Computed values

With r2SCAN+rVV10, we obtain for R3m molybdenum disulfide (0001) with a Fm-3m lanthanum bismuthide (100) overlayer (remark: this method failed a lab check: work of separation) a work of separation of 0.520 J/m².
Calculations on P-6m2 molybdenum phosphide (10-11) with an Im-3m sodium(100) overlayer with r2SCAN+rVV10 yield a work of separation of 1.39 J/m², a shortest distance across of 2.75 Å and a contact potential of -1.75 eV.
Calculations on R-3m KErS₂(10-11) grown on Fd-3m silicon(100) with r2SCAN+rVV10 with HSE06 band edges (remark: 4f levels left out) yield a valence offset (film less substrate) of -1.84 eV and a conduction offset (film less substrate) of 0.243 eV.
With r2SCAN+rVV10, we obtain for Fm-3m TiN(100) on R-3m LiRhO2(10-14) a shortest distance across of 2.08 Å and an interface dipole of 0.206 eV.
With r2SCAN+rVV10 with HSE06 band edges, we obtain for I4/mmm Ba₂HfS₄(110) grown on I-42d copper indium sulfide (101) a valence offset (film less substrate) of -0.790 eV and a conduction offset (film less substrate) of -0.356 eV.
Calculations on P6₃mc indium nitride (11-20) grown on Pm-3m barium stannate (100) with r2SCAN+rVV10 with HSE06 band edges yield a valence offset (film less substrate) of 2.07 eV and a conduction offset (film less substrate) of 0.167 eV.
Calculations on I4/mmm Ca₂ZnN₂(001) with an Im-3m tantalum(110) overlayer, fit 3 with r2SCAN+rVV10 yield a shortest distance across of 2.04 Å and an interface dipole of 3.34 eV.
With HSE06 with r2SCAN's spin-orbit shift, we obtain for a tin monosulfide/molybdenum diselenide heterobilayer a calculated lower sheet's gap of 1.79 eV and a calculated upper sheet's gap of 2.13 eV.